DFT results

Fe$_4$Al$_3$B$_2$ (#123), substitutional platinum on the iron site (14-fold site), 1/16 substitution
functional: DFT (r2SCAN)
a-axis lattice constant: 8.082 Å
length of lattice vector c: 2.772 Å
mean distance between the dopant and its 2 nearest neighbours: 2.155 Å
relative variation of the volume per atom: 1.825 %

Mg$_3$RhAg (#63), neutral rhodium vacancy, supercell size: 30 atoms, reference: pure elements
functional: SCAN+rVV10
remark: doubtful: it includes the strain energy of another functional's geometry
formation energy: 1.3 eV

CdO (Pm-3n), (111) surface, 7.2 Å film
functional: DFT-PBEsol
surface energy γ: 0.6 J/m²
lab value: CdO (Fm-3m): mean surface energy 0.5 J/m² (rough surface enthalpy from heat of dissolution of powder, heat of solution calorimetry)

MnRuCoSn (#216)
functional: DFT (LDA)
DOS near E$_F$ (about ±0.2 eV): 0.773 states/eV per atom
average v$_F$: 1.667 10⁵ m/s
spin polarization near E$_F$: 87.01 %
maximum atom-resolved spin moment: 2.983 μB

Hf5W4 (I4/mmm)
functional: DFT-PBEsol
formation energy per atom: 0.1 eV per atom

HfSHBr (#160), 2D slab, 2-layer slab
functional: DFT (LDA)
electron band mass: 2.23 m₀

Zr$_2$AgAl (#123), neutral native aluminum interstitial, supercell of 32 atoms
functional: hybrid DFT (HSE06)
DOS near E$_F$ (about ±0.4 eV): 0.582 states/eV per atom

Sc3Hf2ZrRu3Ir3 (Imm2)
functional: PET-OMat-S (machine-learned potential)
polycrystalline transverse sound velocity: 2.681 km/s
Θ$_D$ (elastic): 346.1 K

MgS (#136), substitutional phosphorus on the sulfur site, 1/16 substitution
functional: hybrid DFT (HSE06)
a-axis lattice constant: 6.832 Å
length of lattice vector c: 4.079 Å
mean distance between the dopant and its 4 nearest neighbours: 2.552 Å
relative variation of the volume per atom: 0.729 %

In$_8$Se, (100)-oriented slab, ~11 Å thick
functional: HISS
theoretical bandgap: 0.0 eV

Zr$_2$BiO$_2$ (#139), (101) slab, film 3.5 angstroms in thickness
functional: rMS-RPBEl
theoretical bandgap: 0.0 eV

SrZnGa$_2$ (#63), (010) slab, film 10.6 angstroms in thickness
functional: r2SCAN+D3(BJ)
surface energy γ: 0.8 J/m²

TaPd9InGa (I4/mmm)
functional: hybrid DFT (HSE06)
DOS near E$_F$ (about ±0.4 eV): 0.223 states/eV per atom

CaYRhPd (#216), neutral calcium vacancy, supercell of 32 atoms
functional: DFT-PBEsol
DOS near E$_F$ (about ±0.4 eV): 0.473 states/eV per atom

FeNbGe$_2$ (#129), (100) slab, film 7.2 angstroms in thickness
functional: v2-sregTM
DOS near E$_F$ (about ±0.2 eV): 0.707 states/eV per atom
spin polarization near E$_F$: 1.22 %
maximum atom-resolved spin moment: 2.162 μB

PtTa$_2$Te$_3$Se$_3$ (#8)
functional: rVV10
formation energy per atom: -0.4 eV per atom